[DFT (PBE)] WNbO4 (Cmmm): electronic density of states near the Fermi level (within about 0.2 eV) = 0.478 states/eV per atom
[HSE06 hybrid DFT] ordered Mg0.5Cd0.5S (P3m1): calculated band gap = 2.98 eV
[DFT (PBE)] ordered Hf0.5Zr0.5Si0.5Ge0.5O4 (Pm): enthalpy of mixing ΔH_mix from the Pm end members HfZrSi2O8 and HfZrGe2O8 = 12.33 meV atom⁻¹
[DFT (PBE)] Ga2SbBi (R3m): average volume per atom = 31.7 Å³ per atom
[r2SCAN meta-GGA] NbMo2VO8 (Pmmm) (remark: doubtful): ρ_calc = 5.890 g cm⁻³, average nearest-neighbor distance = 1.966 Å, unit-cell edge length a = 2.798 Å, unit cell dimension b = 6.796 Å, lattice parameter c = 6.875 Å, mean interatomic distance between molybdenum and its 6 nearest neighbouring atoms = 2.009 Å
[MACE-MPA-0 (machine-learned potential)] Pt2HfSe6 (P-3m1), neutral platinum monovacancy (V_Pt), 36-atom cell, from the pure elements (remark: doubtful: it includes the strain energy of another functional's geometry): defect formation enthalpy ΔHf = 2.76 eV
[DFT (PBE)] sinoite (disilicon dinitride oxide), (110) surface, 4.7 Å film: electron affinity = 3.22 eV
[PBEsol+D3(BJ)] chalcopyrite silver gallium disulfide, neutral silver self-interstitial (Ag_i), 32-atom cell, from the pure elements (remark: doubtful: it includes the strain energy of another functional's geometry): defect formation enthalpy ΔHf = 2.04 eV